Simulation summary

DD-r2SCAN predicts that the (V_Si–O_C) defect complex in 4H-silicon carbide (ground-state configuration in each charge state) (remark: not checked against measurements) has a lowest principal value of the force dipole tensor at defect charge q = 0 (positive when it dilates the crystal) of -5.5 eV, a second-largest principal component of the elastic dipole tensor for charge state 0 (positive if the defect expands the lattice) of -4.0 eV and a P1 in the 0 charge state (elastic dipole principal values ordered P1 ≥ P2 ≥ P3, positive for dilatation of the crystal) of 5.7 eV.
r2SCAN meta-GGA predicts that the Rh_Hf defect in monoclinic hafnium oxide (ground-state configuration in each charge state) (remark: the spin is unsure; the supercell may bias an open shell's anisotropy; not checked against measurements) has a lowest principal value of the defect elastic dipole, q = +1, Fermi energy at the valence-band maximum (expansion positive) of -10.9 eV, an intermediate principal value of the elastic dipole tensor (positive = expansive) for charge state +1, Fermi level at the VBM of -3.1 eV and a highest elastic dipole principal value for the defect with charge +1, Fermi level at the top of the valence band (expansion positive) of 0.5 eV.